P-doped silica glass (PSG, atomic P/Si = 1/8, Si$_{32}$P$_4$O$_{74}$ supercell), one Kr atom, at one cell's bottleneck, centred 2.84 Å from the nearest atom of the undisturbed glass, closest contact Kr to O 3.00 Å, at the transition state
functional: r2SCAN+rVV10
remark: the glass is a bond-switching model; bonds of the glass change; the gas only turns or shifts at the saddle; counted from a lower form of the glass
Bader atomic charge Q(Kr): 0.02 e
maximum atomic displacement of the glass: 1.59 Å
strain energy of the glass network: 1.26 eV

organosilicate glass (SiCOH) with CH3/Si = 1/3 (Si$_{30}$C$_{10}$O$_{55}$H$_{30}$ model), one Kr atom, at one cell's bottleneck, centred 1.52 Å from the nearest atom of the undisturbed glass, closest contact Kr to H 2.78 Å, at the transition state
functional: r2SCAN+rVV10
remark: the glass is a bond-switching model
Bader atomic charge Q(Kr): 0.00 e
maximum atomic displacement of the glass: 1.50 Å
strain energy of the glass network: 0.21 eV

amorphous SiOCN with 11% H (modelled as Si40O40N18C10H14), one Kr atom, at one cell's bottleneck, in a ring of 9 Si, 6 N and 3 O atoms, centred 1.64 Å from the nearest atom of the undisturbed glass, closest contact Kr to H 2.42 Å, at the transition state
functional: r2SCAN+rVV10
remark: the glass is a bond-switching model
Bader atomic charge Q(Kr): 0.00 e
maximum atomic displacement of the glass: 0.93 Å
strain energy of the glass network: 0.59 eV

amorphous hydrogenated silicon nitride (SiN:H) with 20 atomic percent hydrogen (simulation cell Si$_{44}$N$_{62}$H$_{26}$), one Kr atom, at one cell's lowest site, centred 2.19 Å from the nearest atom of the undisturbed glass, closest contact Kr to H 2.49 Å, at rest
functional: r2SCAN+rVV10
remark: the glass is a bond-switching model
Bader atomic charge Q(Kr): 0.00 e
maximum atomic displacement of the glass: 0.36 Å
strain energy of the glass network: 0.20 eV

amorphous Al$_2$O$_3$ network, one Kr atom, at one cell's bottleneck, in a ring of 6 Al and 6 O atoms, centred 1.17 Å from the nearest atom of the undisturbed glass, closest contact Kr to Al 2.39 Å, at the transition state
functional: r2SCAN+rVV10
remark: a learned potential made the glass; bonds of the glass change; a lower path may be missing
Bader atomic charge Q(Kr): -0.08 e
maximum atomic displacement of the glass: 1.51 Å
strain energy of the glass network: 4.01 eV
host distortion energy retained after the gas is removed: 0.30 eV

amorphous AlN network, one Kr atom, at one cell's lowest site, centred 0.79 Å from the nearest atom of the undisturbed glass, closest contact Kr to Al 2.55 Å, at rest
functional: r2SCAN+rVV10
remark: a learned potential made the glass; bonds of the glass change
Bader atomic charge Q(Kr): -0.14 e
maximum atomic displacement of the glass: 2.09 Å
strain energy of the glass network: 1.65 eV
host distortion energy retained after the gas is removed: 1.19 eV

amorphous Si$_3$N$_4$ network, one Kr atom, at one cell's lowest site, centred 2.64 Å from the nearest atom of the undisturbed glass, closest contact Kr to N 2.82 Å, at rest
functional: r2SCAN+rVV10
remark: a learned potential made the glass
Bader atomic charge Q(Kr): -0.02 e
maximum atomic displacement of the glass: 0.24 Å
strain energy of the glass network: 0.28 eV

amorphous ZrO$_2$ network, one Kr atom, at one cell's bottleneck, in a ring of 5 Zr and 5 O atoms, centred 1.12 Å from the nearest atom of the undisturbed glass, closest contact Kr to O 2.48 Å, at the transition state
functional: r2SCAN+rVV10
remark: a learned potential made the glass; bonds of the glass change; one of the path's saddles is unconfirmed, so the barrier may be too low; a lower path may be missing
Bader atomic charge Q(Kr): 0.03 e
maximum atomic displacement of the glass: 1.90 Å
strain energy of the glass network: 3.85 eV